Relaxed structures from a DFT study of B on Si's site next to Mg on Si's site in SiC (P63mc); 4H polytype

They can include metastable forms, forms that only their symmetry keeps from distorting, and reference structures, such as a clean host or a free molecule. Many lattices were held, and may come from another functional. Learned potentials proposed many of the starting structures, and made any amorphous part.

A supercell with the defect (1 B, 48 C, 1 Mg and 46 Si atoms, net moment 3 μB), relaxed in r2SCAN:
96
Lattice="9.2337 5.3311 0 -9.2337 5.3311 0 0 5.3311 10.0772" pbc="T T T"
Si 1.557 2.662 0.006
Si 4.638 2.708 0.006
Si -6.159 5.332 0
B 6.132 5.32 0.02
Si -3.087 5.371 0.009
Si 0.009 5.357 0.006
Si 4.604 7.938 0.012
Si 1.543 7.988 0.008
Si -0.023 10.622 0.012
C 6.151 5.323 1.782
C 1.544 2.662 1.892
C -6.156 5.328 1.888
C -3.08 5.335 1.893
C 0.001 5.337 1.895
C 3.078 5.326 1.889
C -4.616 7.996 1.892
C -1.539 7.997 1.888
C 1.54 7.993 1.897
C 4.612 7.99 1.892
C 0.001 10.654 1.897
C -1.54 2.665 2.076
Si 0.018 1.764 2.533
Si -4.618 4.436 2.515
Si 1.543 4.442 2.519
Si -1.538 4.458 2.529
Si 4.638 4.452 2.492
Si -6.149 7.106 2.52
Si -3.076 7.116 2.521
Si -0.004 7.115 2.525
Si 3.076 7.098 2.523
Si 6.137 7.065 2.494
Si -1.567 9.782 2.493
Si 1.54 9.77 2.525
C -1.539 4.449 4.429
C 1.54 4.44 4.415
C -6.154 7.103 4.412
C -3.077 7.107 4.415
C -0.001 7.108 4.422
C 3.078 7.103 4.415
C 6.15 7.099 4.41
C -4.612 9.771 4.402
C -1.545 9.769 4.408
C 1.541 9.77 4.418
C 4.613 9.768 4.406
C 0.009 12.435 4.431
Si -3.089 5.33 5.03
Si 0.002 5.332 5.043
Si 3.083 5.327 5.035
Si -7.689 7.995 5.041
Si -4.618 7.994 5.03
Si -1.543 7.993 5.046
Si 1.541 7.994 5.037
Si 4.616 7.996 5.036
Si 7.69 7.996 5.033
Si -3.08 10.659 5.029
Si -0.003 10.657 5.034
Si 3.08 10.66 5.043
C -0.002 5.323 6.929
C -4.625 7.982 6.918
C 1.544 7.989 6.92
C 4.62 7.998 6.925
C -6.156 10.658 6.929
C -3.078 10.672 6.913
C -0.005 10.668 6.919
C 3.082 10.659 6.933
C 6.137 10.65 6.897
C -1.546 13.331 6.928
C 1.541 13.324 6.926
C -1.544 7.982 6.972
Si -3.107 8.901 7.533
Si -1.573 6.162 7.564
Si 1.532 6.216 7.556
Si -6.155 8.88 7.555
Si 0.017 8.897 7.552
Si 3.08 8.884 7.558
Si 6.15 8.903 7.582
Si 1.543 11.549 7.557
Si 4.632 11.534 7.588
Si -4.619 11.558 7.553
Si -1.542 11.558 7.553
Si 0 14.207 7.557
C -3.28 9.004 9.384
C 0.158 8.982 9.4
C 7.559 11.206 9.424
C 1.513 6.214 9.454
C -6.155 8.877 9.452
C 3.096 8.885 9.451
C 6.156 8.971 9.479
C 4.715 11.488 9.489
C -4.626 11.584 9.45
C -1.543 11.568 9.45
C 1.57 11.559 9.452
C 0.016 14.185 9.453
Mg -1.573 7.908 10.011
Si 3.122 10.659 10.075
Si -1.558 13.359 10.074

A supercell with the defect (1 B, 48 C, 1 Mg and 46 Si atoms, net moment 3 μB), relaxed in HSE06:
96
Lattice="9.2337 5.3311 0 -9.2337 5.3311 0 0 5.3311 10.0772" pbc="T T T"
Si 1.563 2.659 0.008
Si 4.639 2.71 0.004
B 6.127 5.315 0.02
Si -3.089 5.378 0.009
Si 0.009 5.366 0.008
Si 4.6 7.935 0.012
Si 1.545 7.988 0.006
Si -0.02 10.617 0.012
C 6.15 5.323 1.777
C 1.545 2.662 1.894
C -6.156 5.328 1.887
C -3.08 5.336 1.893
C 0.002 5.338 1.896
C 3.077 5.326 1.889
C -4.616 7.997 1.891
C -1.539 7.998 1.889
C 1.54 7.994 1.897
C 4.611 7.991 1.892
C 0.001 10.654 1.897
C -1.538 2.666 2.085
Si 0.025 1.761 2.536
Si -4.618 4.436 2.515
Si 1.544 4.442 2.52
Si -1.538 4.467 2.532
Si 4.638 4.452 2.491
Si -6.147 7.106 2.52
Si -3.077 7.118 2.521
Si -0.003 7.117 2.525
Si 3.076 7.098 2.523
Si 6.131 7.061 2.496
Si -1.568 9.782 2.492
Si 1.541 9.769 2.525
C -1.539 4.449 4.428
C 1.54 4.439 4.415
C -6.154 7.102 4.412
C -3.077 7.107 4.415
C -0.001 7.108 4.423
C 3.079 7.103 4.416
C 6.151 7.099 4.409
C -4.612 9.771 4.402
C -1.545 9.77 4.408
C 1.541 9.77 4.418
C 4.613 9.768 4.405
C 0.009 12.435 4.431
Si -3.089 5.33 5.029
Si 0.003 5.331 5.042
Si 3.083 5.327 5.035
Si -7.688 7.995 5.042
Si -4.619 7.994 5.029
Si -1.543 7.992 5.046
Si 1.542 7.994 5.037
Si 4.617 7.996 5.036
Si 7.691 7.996 5.034
Si -3.08 10.66 5.029
Si -0.003 10.657 5.034
Si 3.081 10.66 5.043
C -0.001 5.323 6.929
C -4.625 7.982 6.919
C 1.543 7.989 6.921
C 4.62 7.998 6.926
C -6.156 10.658 6.93
C -3.079 10.672 6.913
C -0.005 10.667 6.919
C 3.082 10.66 6.934
C 6.136 10.65 6.895
C -1.546 13.331 6.929
C 1.541 13.324 6.926
C -1.545 7.98 6.973
Si -3.107 8.901 7.527
Si 0.015 8.895 7.546
Si -1.573 6.158 7.559
Si 1.532 6.215 7.556
Si -6.155 8.88 7.555
Si 3.08 8.884 7.558
Si 6.151 8.904 7.583
Si 1.544 11.548 7.557
Si 4.633 11.534 7.59
Si -4.619 11.559 7.554
Si -1.543 11.558 7.553
Si 0 14.206 7.557
C -3.284 9.008 9.383
C 0.161 8.985 9.401
C 7.555 11.193 9.421
C 1.511 6.213 9.454
C -6.154 8.877 9.452
C 3.094 8.885 9.451
C 6.156 8.979 9.481
C 4.718 11.485 9.491
C -4.626 11.586 9.45
C -1.544 11.57 9.451
C 1.57 11.558 9.453
C 0.017 14.184 9.453
Mg -1.577 7.897 10.008
Si -6.158 10.663 10.076
Si 3.123 10.659 10.074
Si -1.559 13.363 10.073

A supercell with the defect (1 B, 48 C, 1 Mg and 46 Si atoms, net moment 3 μB), relaxed in PBEsol:
96
Lattice="9.2337 5.3311 0 -9.2337 5.3311 0 0 5.3311 10.0772" pbc="T T T"
Si 1.553 2.664 0.003
Si 4.64 2.708 0.008
Si -6.159 5.332 0
B 6.129 5.319 0.021
Si -3.084 5.365 0.009
Si 0.009 5.356 0.004
Si 4.61 7.939 0.011
Si 1.543 7.989 0.01
Si -0.032 10.627 0.01
C 6.15 5.321 1.768
C 1.544 2.662 1.892
C -6.157 5.327 1.888
C -3.08 5.334 1.894
C 0.001 5.336 1.895
C 3.078 5.325 1.889
C -4.616 7.994 1.892
C -1.54 7.996 1.888
C 1.54 7.993 1.898
C 4.612 7.99 1.893
C 0.001 10.653 1.898
C -1.542 2.662 2.076
Si 0.012 1.765 2.531
Si -4.618 4.435 2.515
Si 1.542 4.441 2.519
Si -1.539 4.453 2.529
Si 4.64 4.452 2.491
Si -6.15 7.105 2.52
Si -3.076 7.114 2.521
Si -0.005 7.114 2.525
Si 3.077 7.098 2.523
Si 6.14 7.064 2.491
Si -1.569 9.782 2.49
Si 1.54 9.77 2.525
C 1.54 4.44 4.416
C -1.54 4.451 4.43
C -6.155 7.102 4.411
C -3.077 7.107 4.414
C -0.002 7.109 4.422
C 3.078 7.102 4.415
C 6.148 7.097 4.41
C -4.612 9.77 4.401
C -1.545 9.769 4.405
C 1.541 9.77 4.418
C 4.613 9.768 4.406
C 0.009 12.436 4.432
Si -3.089 5.331 5.028
Si 0.001 5.333 5.044
Si 3.083 5.327 5.035
Si -7.689 7.995 5.042
Si -4.618 7.993 5.029
Si -1.543 7.993 5.048
Si 1.541 7.993 5.035
Si 4.616 7.995 5.036
Si 7.689 7.996 5.029
Si -3.08 10.658 5.029
Si -0.004 10.657 5.032
Si 3.08 10.66 5.044
C -0.003 5.325 6.932
C -4.626 7.979 6.918
C 1.544 7.988 6.918
C 4.62 7.999 6.926
C -6.155 10.658 6.929
C -3.078 10.672 6.913
C -0.005 10.67 6.916
C 3.081 10.659 6.934
C 6.136 10.652 6.896
C -1.548 13.333 6.928
C 1.54 13.325 6.927
C -1.543 7.982 6.968
Si -3.107 8.9 7.538
Si -1.575 6.164 7.575
Si 1.533 6.216 7.556
Si -6.154 8.88 7.556
Si 0.019 8.898 7.553
Si 3.078 8.883 7.558
Si 6.15 8.906 7.584
Si 1.542 11.549 7.557
Si 4.632 11.534 7.59
Si -4.617 11.557 7.553
Si -1.542 11.559 7.552
Si -0.002 14.209 7.558
C -3.275 9.001 9.384
C 0.16 8.985 9.395
C 7.548 11.206 9.43
C -4.624 11.584 9.45
C -1.542 11.572 9.449
C 1.512 6.212 9.453
C -6.154 8.875 9.453
C 3.099 8.884 9.45
C 6.156 8.985 9.484
C 4.728 11.478 9.493
C 1.574 11.559 9.452
C 0.017 14.185 9.453
Mg -1.564 7.914 10.017
Si 3.123 10.658 10.075
Si -1.559 13.362 10.074

A supercell with the defect (1 B, 48 C, 1 Mg and 46 Si atoms, net moment 3 μB), relaxed in RPBE:
96
Lattice="9.2337 5.3311 0 -9.2337 5.3311 0 0 5.3311 10.0772" pbc="T T T"
Si 1.554 2.663 0.004
Si 4.64 2.708 0.007
Si -6.159 5.332 -0.001
B 6.13 5.319 0.021
Si -3.085 5.367 0.009
Si 0.008 5.357 0.005
Si 4.608 7.938 0.011
Si 1.544 7.988 0.01
Si -0.03 10.626 0.01
C 6.151 5.322 1.77
C 1.544 2.662 1.892
C -6.157 5.328 1.888
C -3.08 5.335 1.894
C 0.001 5.337 1.895
C 3.078 5.326 1.889
C -4.616 7.995 1.892
C -1.539 7.997 1.888
C 1.54 7.993 1.898
C 4.612 7.99 1.893
C 0 10.654 1.898
C -1.541 2.663 2.075
Si 0.014 1.765 2.531
Si -4.618 4.435 2.515
Si 1.542 4.442 2.519
Si -1.539 4.455 2.529
Si 4.64 4.452 2.491
Si -6.15 7.105 2.52
Si -3.076 7.115 2.522
Si -0.005 7.114 2.525
Si 3.077 7.098 2.523
Si 6.139 7.063 2.492
Si -1.569 9.782 2.491
Si 1.54 9.77 2.525
C 1.54 4.44 4.416
C -1.54 4.451 4.429
C -6.155 7.102 4.411
C -3.077 7.107 4.414
C -0.002 7.109 4.422
C 3.078 7.102 4.415
C 6.149 7.097 4.41
C -4.612 9.77 4.401
C -1.545 9.769 4.406
C 1.541 9.77 4.418
C 4.613 9.768 4.405
C 0.009 12.436 4.432
Si -3.089 5.331 5.028
Si 0.001 5.333 5.043
Si 3.083 5.327 5.035
Si -7.689 7.995 5.041
Si -4.618 7.993 5.029
Si -1.543 7.993 5.048
Si 1.541 7.994 5.036
Si 4.616 7.995 5.035
Si 7.689 7.996 5.029
Si -3.08 10.658 5.029
Si -0.004 10.657 5.032
Si 3.08 10.66 5.043
C -0.002 5.325 6.931
C -4.626 7.98 6.918
C 1.544 7.988 6.919
C 4.62 7.998 6.926
C -6.155 10.658 6.929
C -3.078 10.672 6.913
C -0.005 10.669 6.917
C 3.082 10.66 6.934
C 6.136 10.652 6.896
C -1.548 13.333 6.928
C 1.54 13.325 6.927
C -1.544 7.981 6.97
Si -3.106 8.9 7.537
Si -1.574 6.163 7.572
Si 1.533 6.216 7.556
Si -6.155 8.88 7.556
Si 0.018 8.897 7.553
Si 3.079 8.884 7.558
Si 6.151 8.905 7.584
Si 1.542 11.549 7.557
Si 4.632 11.534 7.59
Si -4.617 11.557 7.553
Si -1.542 11.559 7.552
Si -0.001 14.208 7.558
C -3.275 9.001 9.385
C 0.158 8.984 9.397
C 7.551 11.206 9.428
C -4.624 11.584 9.45
C -1.542 11.571 9.449
C 1.512 6.213 9.453
C -6.155 8.875 9.453
C 3.098 8.884 9.45
C 6.155 8.982 9.483
C 4.726 11.48 9.492
C 1.573 11.559 9.452
C 0.017 14.184 9.452
Mg -1.566 7.911 10.016
Si 3.124 10.659 10.074
Si -1.559 13.361 10.074
